| compound | symmetry | system | functional | remark | result |
|---|---|---|---|---|---|
| lead difluoride | P2$_{1}$2$_{1}$2$_{1}$, No. 19 | +4.5% shear strain between [100] and [010] | GGA-PBEsol | doubtful | directionally averaged hole effective mass (harmonic mean) 2.894 m0 |
| Sr2NbZrO6 | P4/mmm | - | PET-OMat-S (machine-learned potential) | - | volume per atom 14.1 A^3/atom |
| Al$_{3}$InN$_{4}$ | P-43m, No. 215 | - | PET-MAD-S 1.6 (machine-learned potential) | without LO-TO splitting | highest-frequency Γ mode without LO–TO splitting 705 cm^-1 |
| W$_{2}$Mo$_{2}$S$_{5}$Se$_{3}$ | - | atomically thin sheet, +3.6% uniaxial strain in its plane, at right angles to a shortest lattice vector, other dimensions held | HSE06@PBE | - | calculated bandgap energy 1.76 eV |
| Cu$_{2}$BiCl | R3m, No. 160 | - | MACE-MPA-0 (machine-learned potential) | - | bulk modulus 47 GPa |
| BiTiO$_{3}$ | R3m, No. 160 | - | MACE-MPA-0 (machine-learned potential) | - | softest optical mode frequency at q = 0 (negative if unstable) 98.06 cm^-1 |
| TaRuCo$_{2}$ | P4/mmm, No. 123 | - | SevenNet-0 (machine-learned potential) | - | Hill shear modulus 61.82 GPa; polycrystalline Young's modulus (Hill) 170.1 GPa; C11 307.6 GPa; C12 208.8 GPa; C13 190.7 GPa; C33 272.9 GPa |
| Cd$_{2}$Sn$_{4}$S$_{3}$Se$_{3}$ | P2/m, No. 10 | +2% biaxial strain in the (100) plane | PET-OMAD-S (machine-learned potential) | - | strain energy per atom 4.362 meV/atom; average in-plane normal stress (+ tensile, − compressive) 1.460 GPa |